Computed values

PBEsol run on ordered GeTe0.25Se0.75 (R3m) finished: crystallographic density Dx = 5.875 g cm⁻³, ⟨dNN⟩ = 2.674 Å, unit-cell edge length a = 7.974 Å, unit-cell edge length c = 10.09 Å, average distance from Te to its 6 nearest neighbors = 2.865 Å, average distance from Se to its 6 nearest neighbors = 2.859 Å